compound  case  functional  remark  result
Si at the Rh(111)/TaN(0001) coincidence interface with Ta-terminated WC-type TaN  Γ = 1/1.00 atoms/nm², 16:13 interface supercell, twisted by 13.9°, TaN lattice strained 1.5% and 1.5%  r²SCAN  not checked against measurements; an idealized interface, with no sites tried inside the TaN; the host has moments that may be an artifact; the conductor would break within itself first  free-surface segregation energy of a solute from a substitutional site in bulk Rh to the TaN fracture surface (negative if bound) 0.55 eV
Mn at the coincidence heterointerface of Rh(111) on Si-terminated 3C-SiC(111)  Γ = 1/0.75 atoms/nm², 4:3 interface supercell, twisted by 30°, SiC lattice strained 0.7% and 0.7%  r²SCAN  not checked against measurements; an idealized interface, with no sites tried inside the SiC; the conductor would break within itself first; includes a transfer of charge that parted faces wouldn't have  free-surface segregation energy of a solute from a substitutional site in bulk Rh to the SiC fracture surface (negative if bound) 0.74 eV